Computed values

Compound; Symmetry; Theory; Bulk modulus [GPa]
FeCo6Pt; C2/m; r²SCAN; 203
BaC8; Fddd; r²SCAN; 142
ScTe; P4/nmm; r2SCAN+rVV10; 60
Ag3ZnAl2; Pmmn, orthorhombic; r²SCAN; 104